Computed values

At the a calculation of effective masses (r2SCAN on HSE06's structure, without spin-orbit coupling) level, Cs$_2$CdO$_2$ (Ibam) shows a mean hole mass in r2SCAN of 5.14 mₑ, a density-of-states mass of the electrons of 0.36 mₑ, an electron mass in the lightest direction of 0.32 mₑ, an electron mass in the heaviest direction of 0.45 mₑ, an electrons' distance to the next band at their edge of 2.31 eV and a density-of-states mass of the holes of 9.01 mₑ. According to a calculation of effective masses (r2SCAN on HSE06's structure, without spin-orbit coupling), BiGeAsO$_6$ (R3) has a mean hole mass in r2SCAN of 2.19 mₑ, a density-of-states mass of the electrons of 0.42 mₑ, an electron mass in the lightest direction of 0.40 mₑ, an electron mass in the heaviest direction of 0.45 mₑ, an electrons' distance to the next band at their edge of 2.20 eV and a density-of-states mass of the holes of 9.91 mₑ. According to DFT (r2SCAN), Ge$_2$O$_3$ (R$\bar{3}$) has a mean hole mass in r2SCAN of 0.84 mₑ, a density-of-states mass of the electrons of 5.30 mₑ, an electron mass in the lightest direction of 1.19 mₑ, an electron mass in the heaviest direction of 1.68 mₑ, an electrons' distance to the next band at their edge of 0.67 eV and a density-of-states mass of the holes of 0.84 mₑ. According to a calculation of effective masses (r2SCAN on HSE06's structure, without spin-orbit coupling), strontium tellurite (R3m) has a mean hole mass in r2SCAN of 0.31 mₑ, a density-of-states mass of the electrons of 0.83 mₑ, an electron mass in the lightest direction of 0.48 mₑ, an electron mass in the heaviest direction of 0.49 mₑ, an electrons' distance to the next band at their edge of 0.00 eV and a density-of-states mass of the holes of 0.30 mₑ. According to a calculation of effective masses (r2SCAN on HSE06's structure, without spin-orbit coupling), CaBe$_2$P$_2$ (P$\bar{3}$m1) has a mean hole mass in r2SCAN of 0.35 mₑ, a density-of-states mass of the electrons of 2.73 mₑ, an electron mass in the lightest direction of 0.31 mₑ, an electron mass in the heaviest direction of 6.44 mₑ, an electrons' distance to the next band at their edge of 2.59 eV and a density-of-states mass of the holes of 0.67 mₑ. According to a calculation of effective masses (r2SCAN on HSE06's structure, without spin-orbit coupling), TlSbO$_3$ (R$\bar{3}$) has a mean hole mass in r2SCAN of 1.04 mₑ, a density-of-states mass of the electrons of 0.50 mₑ, an electron mass in the lightest direction of 0.47 mₑ, an electron mass in the heaviest direction of 0.64 mₑ, an electrons' distance to the next band at their edge of 2.70 eV and a density-of-states mass of the holes of 1.64 mₑ. At the a calculation of effective masses (r2SCAN on HSE06's structure, without spin-orbit coupling) level, Tl$_2$Ca$_2$O$_3$ (R$\bar{3}$m) shows a mean hole mass in r2SCAN of 2.12 mₑ, a density-of-states mass of the electrons of 2.93 mₑ, an electron mass in the lightest direction of 0.46 mₑ, an electrons' distance to the next band at their edge of 0.39 eV, a density-of-states mass of the holes of 8.57 mₑ and a hole mass in the lightest direction of 1.73 mₑ. According to a calculation of effective masses (r2SCAN on HSE06's structure, without spin-orbit coupling), AlSn2TaO6 (R3m) has a mean hole mass in r2SCAN of 0.70 mₑ, a density-of-states mass of the electrons of 0.68 mₑ, an electron mass in the lightest direction of 0.70 mₑ, an electron mass in the heaviest direction of 0.71 mₑ, an electrons' distance to the next band at their edge of 1.13 eV and a density-of-states mass of the holes of 2.55 mₑ. At the a calculation of effective masses (r2SCAN on HSE06's structure, without spin-orbit coupling) level, SrCu$_2$O$_2$ (I4$_1$/amd) shows a mean hole mass in r2SCAN of 2.04 mₑ, a density-of-states mass of the electrons of 1.31 mₑ, an electron mass in the lightest direction of 0.61 mₑ, an electron mass in the heaviest direction of 1.18 mₑ, an electrons' distance to the next band at their edge of 0.02 eV and a density-of-states mass of the holes of 3.59 mₑ. According to a calculation of effective masses (r2SCAN on HSE06's structure, without spin-orbit coupling), Tl3PS4 (I-43m) has a mean hole mass in r2SCAN of 1.98 mₑ, a density-of-states mass of the electrons of 5.60 mₑ, an electron mass in the lightest direction of 0.97 mₑ, an electron mass in the heaviest direction of 0.97 mₑ, an electrons' distance to the next band at their edge of 0.32 eV and a density-of-states mass of the holes of 4.37 mₑ. According to a calculation of effective masses (r2SCAN on HSE06's structure, without spin-orbit coupling), SbAsO$_3$ (R3m) has a mean hole mass in r2SCAN of 1.04 mₑ, a density-of-states mass of the electrons of 0.51 mₑ, an electron mass in the lightest direction of 0.44 mₑ, an electron mass in the heaviest direction of 0.70 mₑ, an electrons' distance to the next band at their edge of 0.67 eV and a density-of-states mass of the holes of 2.02 mₑ. At the a calculation of effective masses (r2SCAN on HSE06's structure, without spin-orbit coupling) level, CaMg$_2$As$_2$ (P$\bar{3}$m1) shows a mean hole mass in r2SCAN of 0.42 mₑ, a density-of-states mass of the electrons of 1.59 mₑ, an electron mass in the lightest direction of 0.29 mₑ, an electron mass in the heaviest direction of 2.28 mₑ, an electrons' distance to the next band at their edge of 2.06 eV and a density-of-states mass of the holes of 0.55 mₑ. According to a calculation of effective masses (r2SCAN on HSE06's structure, without spin-orbit coupling), Al$_4$P$_2$S$_3$ (Cmc2$_1$) has a mean hole mass in r2SCAN of 5.32 mₑ, a density-of-states mass of the electrons of 2.09 mₑ, an electron mass in the lightest direction of 0.40 mₑ, an electron mass in the heaviest direction of 1.39 mₑ, an electrons' distance to the next band at their edge of 0.35 eV and a density-of-states mass of the holes of 6.98 mₑ. At the a calculation of effective masses (r2SCAN on HSE06's structure, without spin-orbit coupling) level, CaGa2N2 (P-6m2) shows a mean hole mass in r2SCAN of 0.39 mₑ, a density-of-states mass of the electrons of 0.21 mₑ, an electron mass in the lightest direction of 0.14 mₑ, an electron mass in the heaviest direction of 0.27 mₑ, an electrons' distance to the next band at their edge of 2.04 eV and a density-of-states mass of the holes of 1.03 mₑ. At the a calculation of effective masses (r2SCAN on HSE06's structure, without spin-orbit coupling) level, In$_2$GeSiO$_6$ (C2) shows a mean hole mass in r2SCAN of 3.25 mₑ, a density-of-states mass of the electrons of 5.41 mₑ, an electron mass in the lightest direction of 2.30 mₑ, an electron mass in the heaviest direction of 4.73 mₑ, an electrons' distance to the next band at their edge of 1.41 eV and a density-of-states mass of the holes of 3.72 mₑ. According to a calculation of effective masses (r2SCAN on HSE06's structure, without spin-orbit coupling), TlY2GaS4 (R-3m) has a mean hole mass in r2SCAN of 0.37 mₑ, a density-of-states mass of the electrons of 2.91 mₑ, an electron mass in the lightest direction of 1.03 mₑ, an electron mass in the heaviest direction of 3.01 mₑ, an electrons' distance to the next band at their edge of 0.12 eV and a density-of-states mass of the holes of 0.39 mₑ.